Calculated properties

tetragonal NbRh3In2 (#123); HSE06 hybrid DFT; heat of formation: -0.61 eV atom⁻¹
trigonal Pb2CdI6 (#162), biaxial ε∥ = -2.25%, (0001) plane; PET-OMAD-S+D3(BJ) (machine-learned potential); strain energy: 3.672 meV per atom; average in-plane stress (tensile positive): -0.733 GPa